Computed values

BEEF-vdW predicts that orthorhombic Hg3 K3 Rb3 Se1 Te2 (Imm2) (remark: doubtful) has a mean electron effective mass of 0.43 electron masses.